DFT results

compound  symmetry  functional  longitudinal acoustic velocity (polycrystalline average) [km/s]  polycrystalline transverse sound velocity [km/s]  Debye temperature derived from elastic moduli [K]
Co5IrNi2Si4  No. 121  DFT-PBEsol  6.012  2.792  406.1